Calculated properties

r2SCAN+rVV10 run on Mg3BeSe4 (#121) finished: energy of formation = -1.29 eV/atom
r2SCAN+rVV10 run on rock salt CaSe finished: volume = 25.8 Å³/atom
DFT-r2SCAN run on Co4Fe8Te3Se9 (#6) finished: largest atomic moment = 3.16 μB, magnetisation = 0.00 T, lead of parallel spins over the best other order = -213 meV per magnetic atom
r2SCAN's bands fitted to HSE06's (with spin-orbit coupling) run on CdAsP (#24), temperature: 600, bands: hse06, carriers: holes, doping: 19 finished: band gap of the bands used, in HSE06 with spin-orbit coupling = 1.17 eV